Crystal; Symmetry; Theory; Remark; Result
CdGePAs; Cc; DFT-PBEsol; -; "Hill shear modulus 32.75 GPa; E_VRH 84.45 GPa; Poisson's ratio νH in the Hill approximation 0.289; longitudinal sound velocity vl (polycrystalline) 4.634 km/s; transverse elastic wave velocity in the polycrystal 2.523 km/s"
InGa2N2As; P3m1; SevenNet-l3i5 (machine-learned potential); -; "Hill shear modulus 32.90 GPa; E_VRH 88.08 GPa; C11 132.5 GPa; C12 63.10 GPa; C13 64.02 GPa; C33 179.7 GPa"
KLi2Sb; Pmmn; AM05; -; "Hill shear modulus 11.13 GPa; E_VRH 27.24 GPa; largest normal-mode wavenumber at the simulation cell's Brillouin-zone center 393.0 cm-1; Poisson's ratio νH in the Hill approximation 0.224; longitudinal sound velocity vl (polycrystalline) 3.448 km/s; transverse elastic wave velocity in the polycrystal 2.056 km/s"
RbScPo2; R-3m; DFT-PBEsol; doubtful: it relaxed to a cell whose proportions differ from the given one's by over 8%; "Hill shear modulus 16.34 GPa; E_VRH 41.16 GPa; Poisson's ratio νH in the Hill approximation 0.259; longitudinal sound velocity vl (polycrystalline) 2.798 km/s; transverse elastic wave velocity in the polycrystal 1.595 km/s; Debye temperature from elastic constants 160.7 K"